Calculated properties

Sr2InTaO6 (C2/m), Li on Sr's site by DD-RSH-CAM -> transition level ε(0/-) measured from the VBM 1.93 eV, transition level ε(0/-) measured down from the CBM 5.18 eV
BaFe2(SeO3)4 (P2/c), (10-2) surface, ending in half a plane of Fe over Se, from the bulk band edges by r2SCAN+U -> valence band maximum below the vacuum level 6.42 eV
CdCu$_{4}$Yb (F$\bar{4}$3m), (100) surface plane, top layer a half-occupied layer of Cd, then 2 Cu by r²SCAN -> change in distance of the outermost Cd atoms from the slab midplane on relaxation -0.18 angstrom
La3CuGeSe7 (P63), La on Ge's site by HSE -> transition level ε(+/-) measured from the VBM 0.45 eV, transition level ε(+/-) measured down from the CBM 1.69 eV